Simulation summary

At the TASK on r2SCAN geometries level, β-Ga2O3 (C2/m) with Re on 4.17% of the Ga sites (1.6×10²¹ cm⁻³) (periodic array of neutral dopants, site beside 6 O, at the undoped r2SCAN lattice, site symmetry m, no spin-orbit coupling) (remark: not checked against measurements; dopant states pin the Fermi level, so the carrier count is an estimate) shows a mean energy of the majority-spin Re d level in the conduction band above the valence band edge of 7.27 eV, an E_min(Re d, majority spin, CB) − E_VBM of 6.85 eV, an upper band edge of the majority-channel Re d states in the conduction band relative to the VBM of 7.68 eV, an occupancy of the Re d level in the conduction band, majority spin of 0.0 % and a localization on Re of the majority-spin Re d level in the CB of 36 %.